Calculated properties

compound; case; functional; remark; change in the electrostatic potential step (top vacuum minus bottom vacuum) [mV]; reversible 2D polarisation P_⊥ (half the absolute change in perpendicular dipole moment per unit area) [pC/m]
a bilayer of α-In2Se3-type Ga2Se3 (fourfold side down) sliding from AbBcA BcCaB to AbBcA CaAbC stacking; sites lettered from the bottom, anions in capitals; optB86b-vdW; "not checked against measurements; rough, as the gap is nearly or fully closed"; -5.0; 0.022